DFT results

Zr2VCo2Cu (space group P1, #1) was studied in r2SCAN+rVV10, where its volume equals 14 Å³/atom.
Within DFT (PBEsol), Li2Sn3GeTe6 (space group C2/m, #12) is found to have a volume of 27 Å³/atom.